DFT results

compound, system, theory, remark, "log10 of the net turnover frequency in s⁻¹ at 250 °C, neglecting competing reactions", "log10 of the net turnover frequency in s⁻¹ at 400 °C, neglecting competing reactions", "log10 of the net turnover frequency in s⁻¹ at 550 °C, neglecting competing reactions"
clean Mo(110), "reaction MoCl5 → MoCl4* + Cl* at a full inhibitor layer of C6H6 (bound by C6H6 → C6H5* + ½ H2; 2.6 per nm²), less one molecule per cell,, lateral cell area 1.54 nm², under 10 Pa of gas", transition-state theory on optB88-vdW//r²SCAN+rVV10, "not checked against measurements; no saddle was found; the product can fall back, so it assumes a further step that takes 1 s; the products lie above the transition state; with estimated vibrations", -2.5, -1.9, -1.6